Calculated properties

Ta2O5 (Cmmm), F substituting for O (site 1 of 3), 1 in 20; DFT-PBE (remark: doubtful); substitution energy: -0.21 eV